First-principles data

CaO6Pb2Te in P2_1/c was studied in GGA-PBE, where its net moment equals 0.00 μB/atom.

Within GGA-PBE, Cs3LiS5V in C2/m is found to have a net moment of 0.00 μB/atom.

Cs2Mg(TeO3)2 in R-3m was studied in r²SCAN, where its net moment equals 0.00 μB/atom.

I3SbSe2Sn2 in Cmcm was studied in r2SCAN+rVV10, where its net moment equals 0.00 μB/atom.

Rb2MoBr6 in P4/mnc was studied in r2SCAN+U+rVV10, where its net moment equals 0.00 μB/atom.

Within r²SCAN, Mg6MnO8 in Fm-3m is found to have a net moment of 0.00 μB/atom.

BeCTh in Cmcm was studied in rev-vdW-DF2, where its net moment equals 0.00 μB/atom.

M-YTaO4 in C2/c was studied in r2SCANh, where its net moment equals 0.00 μB/atom.

Within HSE, F6Rb2Ti in Fm-3m is found to have a net moment of 0.00 μB/atom.

CaGe2Ni in Cmcm was studied in r²SCAN, where its net moment equals 0.00 μB/atom.

F3HgRb in C2/m was studied in r2SCAN+rVV10, where its net moment equals 0.00 μB/atom.

Within r2SCAN+rVV10, Be10C7Ta2 in P-3m1 is found to have a net moment of 0.00 μB/atom.

Se4SiSr2 in P2_1 was studied in GGA-PBE, where its net moment equals 0.00 μB/atom.

Within PBE+U, NiO in Fm-3m is found to have a net moment of 0.00 μB/atom.

LiV2F6 in P42nm was studied in PBE+U, where its net moment equals 0.56 μB/atom.

Cr2O4V in I4_1md was studied in r2SCAN+U (remark: the magnetic order is undecided), where its net moment equals 1.29 μB/atom.

Within r2SCAN+rVV10, CO5Tl2 in Fmm2 is found to have a net moment of 0.00 μB/atom.

CaO6WYb2 in P2_1/c was studied in GGA-PBE, where its net moment equals 0.00 μB/atom.

Within r²SCAN, Cl3Fe5O6 in P-3m1 is found to have a net moment of 0.00 μB/atom.

Within HSE, AlBaGeH in P3m1 is found to have a net moment of 0.00 μB/atom.

Within r2SCAN+D4, Cl3I in P-1 is found to have a net moment of 0.00 μB/atom.

K4MnO3I2 in P21/m was studied in r2SCAN+rVV10, where its net moment equals 0.00 μB/atom.

Co2Y9Zn8 in Cmmm was studied in r²SCAN, where its net moment equals 0.04 μB/atom.

FeH6Li2Mg in P-3m1 was studied in r²SCAN, where its net moment equals 0.00 μB/atom.

Within r²SCAN, NPtSc in P4/nmm is found to have a net moment of 0.00 μB/atom.

Fe4K4LiMnO10 in I-42d was studied in r2SCAN+U, where its net moment equals 0.00 μB/atom.

Within r²SCAN, Cl5ScSr in P2_1/c is found to have a net moment of 0.00 μB/atom.

Within r²SCAN, CuF3Fr in C222_1 is found to have a net moment of 0.00 μB/atom.

AsHfTi in Pnma was studied in r²SCAN (remark: the magnetic order is undecided), where its net moment equals 0.08 μB/atom.

Within r2SCAN+rVV10, KC4N3 in R3m is found to have a net moment of 0.00 μB/atom.

Within r²SCAN, LiO8S2Sc in P4_2/m is found to have a net moment of 0.00 μB/atom.

Pt2AgCd7 in R-3m was studied in r²SCAN, where its net moment equals 0.00 μB/atom.